compound & space group & theory & computed least direct gap [eV] & computed band gap with spin-orbit coupling [eV] & computed least direct gap with spin-orbit coupling [eV] & experiment \\
\hline
BiCuOS & P4/nmm, No. 129 & HSE06 hybrid DFT & 1.55 & 0.97 & 1.07 & band gap = 1.07 eV (approximate) \\